Task: estimate the r2SCAN meta-GGA result for Y4Ni3Si [Pmm2].
Answer: bare intraband plasma frequency ħω_p 2.87 eV, lowest bare plasma energy over all polarisations 1.62 eV, lowest plasmon energy 13.64 eV, −Re(ε)/Im(ε) at a wavelength of 633 nm 0.24, solar absorptance of an opaque sample 41 % and visible transmittance T_vis at a film thickness of 10 nm 27 %

Task: estimate the r2SCAN meta-GGA result for LaSiP3 [Pna2_1].
Answer: mean La Bader volume 21.6 Å³, mean Si Bader volume 8.4 Å³ and mean P Bader volume 26.9 Å³

Task: estimate the r2SCAN+rVV10 result for Mn2CrVTe6 [R3].
Answer: magnetic moment per atom 1.3 μB/atom

Q: What does r2SCAN+rVV10 give for Sc3Te2Se2 [C2/m]?
A: The interband contribution to ε2 at 3 eV is 8.3 and the interband contribution to ε2 at 5 eV is 7.2.

Q: What does r2SCAN+rVV10 give for K2Sb2Te3Se [P1]?
A: The energy above the hull (EAH) is 27 meV atom⁻¹, the atomisation energy per atom is 2.84 eV/atom, the crystallographic density Dx is 4.36 g cm⁻³ and the ΔHf (incl. SOC) is -0.629 eV/atom.

Q: What does r2SCAN meta-GGA give for YAg2Au8 [C2/m]?
A: The mean Y Bader volume is 13.2 Å³, the mean Ag Bader volume is 15.8 Å³ and the mean Au Bader volume is 19.5 Å³.

Task: estimate the r2SCAN meta-GGA result for V4GaC2 [Cmcm].
Answer: magnetic moment per atom 0.0 μB/atom

Q: What does r2SCAN meta-GGA give for La2NiRuB2N2 [P-4m2]?
A: The D(EF) is 0.25 per eV per atom.

Q: What does r2SCAN meta-GGA give for Mg8In2Ga [Immm]?
A: The elastic constant C11 is 78.2 GPa, the elastic constant C12 is 32.8 GPa, the elastic constant C13 is 19.7 GPa, the elastic constant C22 is 64.2 GPa, the elastic constant C23 is 42.7 GPa and the elastic constant C33 is 66.9 GPa.

Task: estimate the r2SCAN meta-GGA result for Au6GaAl3 [P2_1/m].
Answer: D(EF) 0.23 per eV per atom

Q: What does r2SCAN+rVV10 give for C10H9ClN4S [P-1]?
A: The ΔEf is 0.0 eV/atom.

Q: What does r2SCAN meta-GGA give for AcCrO4Br [C2/m]?
A: The n(Cr 3d) per atom summed over filled states is 3.8, the barycentre of the filled part of the Cr 3d band referenced to the valence band edge Ev is -5.27 eV, the n(Ac 6d) per atom summed over filled states is 1.0, the barycentre of the filled part of the Ac 6d band referenced to the valence band edge Ev is -3.57 eV, the n(Ac 5f) per atom summed over filled states is 0.4 and the barycentre of the filled part of the Ac 5f band referenced to the valence band edge Ev is -2.93 eV.

Q: What does r2SCAN meta-GGA give for BaPdCr2O8 [P-3]?
A: The cell volume per atom is 15 Å³/atom.

Task: estimate the r2SCAN+rVV10 result for La2BiN [P4/nmm].
Answer: n(Bi 6p) per atom summed over filled states 3.8, Bi 6p-band center vs. EF (occupied states) -1.47 eV, n(N 2p) per atom summed over filled states 3.9 and N 2p-band center vs. EF (occupied states) -2.47 eV

Q: What does r2SCAN+rVV10 give for C11H17NO6 [P2_1]?
A: The mean Bader charge on carbon atoms is 0.65 e, the mean Bader charge on hydrogen atoms is 0.06 e, the mean Bader charge on oxygen atoms is -1.16 e and the mean Bader charge on nitrogen atoms is -1.21 e.

Q: What does r2SCAN meta-GGA give for ScMgZn3 [Cmcm]?
A: The maximum ρλ over the transport axes is 32.3 ×10⁻¹⁶ Ω m².